We ran PBE on Sr2TiNbO6 in P4/mmm and found that its near-Fermi-level density of states (DOS, window half-width ≈ 0.2 eV) is 0.197 states/eV per atom.
When Y2NiSiO6 in P4/mmm is calculated with PBE, the near-Fermi-level density of states (DOS, window half-width ≈ 0.2 eV) is 0.143 states/eV per atom, the spin polarization near the Fermi level is -48.92 % and the largest on-site spin moment is 0.482 μB.
Experiment gives CrSb (P63/mmc) an ordered moment of 2.7 μB (for Cr, 298 K, neutron diffraction). When NiAs-type CrSb in P63/mmc is calculated with SCAN, the near-Fermi-level density of states (DOS, window half-width ≈ 0.2 eV) is 0.426 states/eV per atom, the average band velocity magnitude at EF is 5.134 10⁵ m/s, the spin polarization near the Fermi level is 54.65 % and the largest on-site spin moment is 3.166 μB.
We ran PBE+SOC on tantalum monophosphide in P-6m2 and found that its near-Fermi-level density of states (DOS, window half-width ≈ 0.2 eV) is 0.139 states/eV per atom.